monoclinic PbCd2S3 in Cc, no. 9, Cc-type ordering / RPBE / formation energy -0.53 eV atom⁻¹
orthorhombic CdGeO2 in Pnma, no. 62 / rev-vdW-DF2 / formation energy -1.13 eV atom⁻¹
rhombohedral ordered Cd0.25Zn0.75O in R3m, no. 160 / GGA-PBEsol / formation energy -1.33 eV atom⁻¹
tetragonal ordered GaP0.5Sb0.5 in P-4m2, no. 115 / GGA-PBE / formation energy -0.21 eV atom⁻¹
tetragonal IrAgCuAl9 in P4mm, no. 99 / GGA-PBEsol / formation energy -0.15 eV atom⁻¹
trigonal HfRuTiN3 in P3m1, no. 156 / GGA-PBEsol (remark: doubtful: it includes the strain energy of another functional's geometry) / formation energy -1.14 eV atom⁻¹
monoclinic GeMgO2 in P2_1/m, no. 11 / PBE+D3(BJ) / formation energy -1.83 eV atom⁻¹
orthorhombic TiNbAl4 in Amm2, no. 38 / GGA-PBE / formation energy -0.34 eV atom⁻¹
orthorhombic InAgAu2Sn2 in Immm, no. 71 / GGA-PBEsol / formation energy -0.12 eV atom⁻¹
tetragonal Pb2SnHf3O9 in P4/mmm, no. 123 / MACE-MPA-0 (machine-learned potential) / formation energy -2.67 eV atom⁻¹
In3AlP2N2 in Ima2 / r²SCAN / formation energy -0.27 eV atom⁻¹
Na3LiMn2O6 in P-31m / PBE+U / formation energy -1.96 eV atom⁻¹